Computed values

InRh3Mg2 (P4/mmm), Sn on the In site (Sn_In), substituted fraction x = 1/4 / r2SCAN meta-GGA / energy of substitution: -0.4 eV
chalcopyrite CdSiAs2 (I-42d), Pd substituting for Cd, 1 in 10 / MS0 (remark: doubtful: it includes the strain energy of another functional's geometry) / energy of substitution: 0.6 eV
aluminium nitride (Fm-3m), Ag on the Al site (Ag_Al), substituted fraction x = 1/27 / GAM / energy of substitution: 7.3 eV
Cs2As3 (Fmmm), Si substituting for As (site 2 of 2), 1 in 18 / HSE06 hybrid DFT / energy of substitution: 1.0 eV
Zn4Cd2S3Se3 (P3m1), P on the S site (P_S) (site 1 of 3), substituted fraction x = 1/12 / HSE06 hybrid DFT / energy of substitution: 2.5 eV
Zn5MgTe6 (P3m1), As on the Te site (As_Te) (site 5 of 6), substituted fraction x = 1/18 / PBEsol+D3(BJ) (remark: doubtful: it includes the strain energy of another functional's geometry) / energy of substitution: 1.2 eV
AlYGeO5 (Pbam), Sn on the Al site (Sn_Al), substituted fraction x = 1/4 / DFT (PBEsol) / energy of substitution: 6.6 eV
Nb2SrBa3O9 (P-3m1), Hf on the Nb site (Hf_Nb), substituted fraction x = 1/4 / HSE06 hybrid DFT (remark: doubtful: it includes the strain energy of another functional's geometry) / energy of substitution: 1.2 eV
InGd3O6 (Cmc2_1), Sn on the In site (Sn_In), substituted fraction x = 1/4 / HSE06 hybrid DFT (remark: doubtful: the cell isn't fully relaxed) / energy of substitution: 1.2 eV
Al2Zr3 (P4_2/mnm), Hf on the Zr site (Hf_Zr) (site 2 of 3), substituted fraction x = 1/24 / r2SCAN meta-GGA / energy of substitution: 0.2 eV
In2Ti5 (C2/m), Ga on the In site (Ga_In), substituted fraction x = 1/8 / r2SCAN+D3(BJ)+SOC (remark: doubtful: it includes the strain energy of another functional's geometry) / energy of substitution: -0.5 eV
Sn2InPd3 (C2/m), Cd on the In site (Cd_In), substituted fraction x = 1/6 / r2SCAN meta-GGA / energy of substitution: 0.4 eV
AlCo2Si2 (P-3m1), Ni on the Co site (Ni_Co), substituted fraction x = 1/18 / PET-OMat-S (machine-learned potential) / energy of substitution: 0.0 eV
PtZr2HfSe8 (P2/m), Te on the Se site (Te_Se) (next to 2 Pt and 1 Zr), substituted fraction x = 1/16 / r2SCAN meta-GGA (remark: doubtful: it includes the strain energy of another functional's geometry) / energy of substitution: 0.3 eV
ordered Ge2.5Si1.5C3 (Cm), P on the Ge site (P_Ge) (site 4 of 5), substituted fraction x = 1/15 / HSE06 hybrid DFT (remark: doubtful: it includes the strain energy of another functional's geometry) / energy of substitution: 0.5 eV
ordered CdSe0.125Te0.875 (P3m1), Bi on the Te site (Bi_Te) (site 1 of 7), substituted fraction x = 1/21 / r2SCAN+D4 / energy of substitution: 2.1 eV
distrontium stannate (Cmce), Pb on the Sr site (Pb_Sr), substituted fraction x = 1/8 / SCAN+rVV10 (remark: doubtful: it includes the strain energy of another functional's geometry) / energy of substitution: 4.4 eV
La3TiAlS7 (P63), Se substituting for S (site 3 of 3), 1 in 14 / MACE-MPA-0 (machine-learned potential) / energy of substitution: 0.4 eV
Cu3Au-type Pt3V, Zr on the Pt site (Zr_Pt), substituted fraction x = 1/24 / HSE06 hybrid DFT / energy of substitution: -1.3 eV
LiNbO3-type zinc metagermanate (R3c), As on the Zn site (As_Zn), substituted fraction x = 1/8 / vdW-DF3-opt1 / energy of substitution: 3.1 eV
mercuric selenide (P4_2/mnm), In on the Hg site (In_Hg), substituted fraction x = 1/16 / DFT (PBEsol) (remark: doubtful) / energy of substitution: -0.2 eV
IrMoTiZr (F-43m), Hf on the Ti site (Hf_Ti), substituted fraction x = 1/8 / r2SCAN meta-GGA / energy of substitution: 0.1 eV
In7P6As (Imm2), S on the P site (S_P) (site 3 of 3), substituted fraction x = 1/12 / r2SCAN meta-GGA (remark: doubtful) / energy of substitution: 0.2 eV
B2 MnPd (Pm-3m), Cr substituting for Mn, 1 in 16 / r2SCAN meta-GGA / energy of substitution: 0.8 eV
Ir2AgZn9 (P4/mmm), Al substituting for Zn (site 1 of 4), 1 in 36 / r2SCAN+rVV10 (remark: doubtful: it includes the strain energy of another functional's geometry) / energy of substitution: 0.1 eV
α-PbO2 (Pbcn), Co substituting for Pb, 1 in 8 / r2SCAN meta-GGA (remark: doubtful) / energy of substitution: 1.3 eV
Si (Ia-3), Na substituting for Si, 1 in 64 / r2SCAN+rVV10 (remark: doubtful) / energy of substitution: 2.3 eV
ordered AlTe0.5Se0.5 (P3m1), Zn on the Al site (Zn_Al) (site 2 of 4), substituted fraction x = 1/16 / PET-OMat-S+D3(BJ) (machine-learned potential) / energy of substitution: 0.5 eV
AlCuRhHf (F-43m), Zr on the Hf site (Zr_Hf), substituted fraction x = 1/8 / SG4 / energy of substitution: 0.1 eV
MoTa7 (P2/m), W on the Ta site (W_Ta) (site 2 of 4), substituted fraction x = 1/28 / rev-vdW-DF2 (remark: doubtful: it includes the strain energy of another functional's geometry) / energy of substitution: -0.1 eV
tetragonal perovskite strontium hafnium oxide, Ru on the Hf site (Ru_Hf), substituted fraction x = 1/6 / r2SCAN+rVV10 (remark: doubtful: it includes the strain energy of another functional's geometry) / energy of substitution: 8.3 eV
Y2C3N6 (C2/m), Se on the N site (Se_N) (site 3 of 3), substituted fraction x = 1/18 / SOGGA (remark: doubtful: it includes the strain energy of another functional's geometry) / energy of substitution: 4.0 eV